{"formula": "MnS2", "sg": "P21/m", "xc": "r2SCAN+rVV10", "nearest neighbours (Mn–S) [Å]": 2.33}
{"formula": "PtAu2Sn8", "sg": "C2/m, #12", "xc": "r²SCAN", "nearest neighbours (Pt–Sn) [Å]": 2.66, "nearest neighbours (Au–Sn) [Å]": 2.77}